PET-OMAD-S (machine-learned potential) predicts that boron on the zinc site (site 3 of 5) in CdZn₅S₃Se₃ (space group Cm) (substituted fraction x = 1/15) has a substitutional energy of 2.17 eV.

PBEsol predicts that the point defect Sb_Zn in rhombohedral CdZnTe2 (space group R3m) (substituted fraction x = 1/7) has a substitutional energy of 2.13 eV.

rMS-RPBEl predicts that the point defect P_Ge (site 5 of 5) in triclinic Sn6CGe5 (space group P1) (substituted fraction x = 1/10) (remark: doubtful: it includes the strain energy of another functional's geometry) has a substitutional energy of 0.13 eV.

HSE06+D3(BJ) gives the point defect As_Se in rhombohedral Sb2S2Se (space group R3m) (substituted fraction x = 1/7) (remark: doubtful: it includes the strain energy of another functional's geometry) a substitutional energy of 1.03 eV.

PBEsol predicts that the point defect Si_Ga in rhombohedral GaInAs2 (space group R-3m) (substituted fraction x = 1/7) has a substitutional energy of 0.15 eV.

HSE06 predicts that the point defect Se_Ge in α-PbO2-type GeO2 (space group Pbcn) (substituted fraction x = 1/8) has a substitutional energy of 5.29 eV.

r2SCAN+rVV10 predicts that the point defect Au_Ni (next to 4 Mo and 8 Pt) in monoclinic Ni3Pt4Mo (space group C2/m) (substituted fraction x = 1/12) (remark: doubtful: it includes the strain energy of another functional's geometry) has a substitutional energy of 1.02 eV.

PBEsol predicts that Mg substituting for Sr in Ba5Sr4Ca4 (space group P-1) (1 in 8) has a substitutional energy of 0.11 eV.

HSE06 predicts that the point defect In_Au in monoclinic Au4Ti (space group C2/m) (substituted fraction x = 1/24) has a substitutional energy of 0.79 eV.

PBEsol predicts that the point defect Li_Zn (next to 2 Ag, 2 Ti and 8 Zn) in tetragonal Zn6AgTi (space group P4/mmm) (substituted fraction x = 1/24) has a substitutional energy of -0.11 eV.

SevenNet-l3i5 (machine-learned potential) gives the point defect Au_Ir (site 3 of 3) in monoclinic Ir3Ru (space group C2/m) (substituted fraction x = 1/24) a substitutional energy of 1.20 eV.

PBEsol predicts that the point defect Sn_Zn in trigonal ZnMgO2 (space group P3m1) (substituted fraction x = 1/9) has a substitutional energy of 1.55 eV.